First-principles data

When an O atom (bonded to 2 In and 1 Zn; 2.94 Å from the defect) at an O vacancy holding two H (charge +2; as one H on metal and a hydroxyl; the missing O was bonded to 2 In, 1 Ga and 1 Zn; nearest metals Zn at 2.0 Å, Ga at 2.1 Å, In at 2.6 Å, In at 2.7 Å and Ga at 3.3 Å) in amorphous InGaZnO4 of low density (4.75 g/cm³) is calculated with r²SCAN (remark: not checked against measurements; a learned potential made the glass; without the cell's charged background, about 0.2 eV higher per unit of positive charge; with the core hole its sign may differ), the initial-state O 1s binding-energy shift (relative to its element's mean in the defect-free film) is 0.78 eV and the initial-state O 1s binding-energy shift (relative to the same atom without the defect) is 0.81 eV.